{"compound": "LaGa", "space_group": "C2/c", "system": "Pb substituting for Ga, 1 in 14", "method": "HSE06 hybrid DFT", "remark": "doubtful: it includes the strain energy of another functional's geometry", "substitution energy E_sub [eV]": -0.2}
{"compound": "RuRh2Co", "space_group": "P4/mmm", "system": "(110) slab, 3.7 Å film", "method": "HISS", "calculated band-gap energy [eV]": 0.0}
{"compound": "ScAlN2", "space_group": "R3m", "system": "S_{N} center (next to 4 Sc), 1 in 16", "method": "DFT (PBEsol)", "substitution energy E_sub [eV]": 1.6}
{"compound": "BeGeSb2", "space_group": "I-42d", "system": "Pb substituting for Ge, 1 in 10", "method": "r2SCAN meta-GGA", "lattice constant a [Å]": 5.895, "c [Å]": 11.86, "doped-site bond distance d_avg, averaged over the 4 nearest neighbours [Å]": 2.854, "volume change per atom [%]": 1.510}
{"compound": "Ba5Bi2O2", "space_group": "C2/m", "system": "(001) slab, 15.5 Å film", "method": "HSE06 hybrid DFT", "⟨d_NN⟩ [Å]": 2.737, "geometric slab thickness excluding atomic radii [Å]": 14.50, "closest atom–atom distance [Å]": 2.431}
{"compound": "Ba6Ga5O", "space_group": "R-3c", "system": "V_{Ba}^× center, 24-atom cell", "method": "r2SCAN meta-GGA", "remark": "doubtful: a label or description may not fit the structure that was computed", "mean outward displacement of first-shell atoms from the defect site [Å]": 0.370}
{"compound": "Zr2Pd9Al", "space_group": "P4/mmm", "system": "Hf_{Zr} center, 1 in 4", "method": "DFT (PBEsol)", "electronic DOS in a window of about ±0.4 eV centered on the Fermi energy [states/eV per atom]": 0.384}
{"compound": "FrGaS2", "space_group": "C2/c", "system": "(100) slab, 10.3 Å film", "method": "r2SCAN meta-GGA", "calculated band-gap energy [eV]": 3.0}
{"compound": "Na2AgPbCl6", "space_group": "R3", "system": "V_{Cl}^× center (site 1 of 2), 30-atom cell", "method": "BEEF-vdW", "electronic DOS in a window of about ±0.4 eV centered on the Fermi energy [states/eV per atom]": 0.254}
{"compound": "Ti2Pt3Zn2", "space_group": "R-3m", "system": "(10-11) slab, 11.2 Å film", "method": "HSE06 hybrid DFT", "WF [eV]": 3.2}
{"compound": "L12 MnNi3", "system": "Cd_{Mn} center, 1 in 8", "method": "r2SCAN meta-GGA", "lattice constant a [Å]": 3.566, "doped-site bond distance d_avg, averaged over the 12 nearest neighbours [Å]": 2.575, "volume change per atom [%]": 1.527}
{"compound": "Ba2AgZn3", "space_group": "Fmmm", "system": "Zn_{i}^× center, 24-atom cell", "method": "WC", "electronic DOS in a window of about ±0.4 eV centered on the Fermi energy [states/eV per atom]": 0.679}
{"compound": "Ca3Al2P4", "space_group": "C2/c", "system": "Ge_{P} center (6-fold site), 1 in 16", "method": "DFT (PBEsol)", "total spin magnetic moment of the cell [μ_B]": 0.926, "largest on-site spin moment [μ_B]": 0.198}
{"compound": "LiCaBi", "space_group": "Pnma", "system": "(100) slab, 15.4 Å film", "method": "HSE06 hybrid DFT", "IP [eV]": 3.7}
{"compound": "Be2Mg4Te3Se2S", "space_group": "Cm", "method": "HSE06 hybrid DFT", "calculated band-gap energy [eV]": 2.7}
{"compound": "PbBi2Po4", "space_group": "R-3m", "system": "sheet, 2 layers", "method": "DFT-LDA", "electron affinity [eV]": 4.4}